DFT results

formula, space group, case, method, electron affinity [eV]
AlGaScN3, P3m1, "(11-20) face, thickness t = 8.1 Å", DFT-PBE, 2.69
TeSe5, C2, "(100) surface, 21.0 Å film", DFT-PBEsol, 5.04